Computed values

Mo₃Al (space group Pm-3n), La atom occupying an Al lattice site by DFT-r2SCAN -> La magnetic moment 0 μ_B, relaxation volume 13.6 Å3, shortest La-Mo interatomic distance 2.86 Å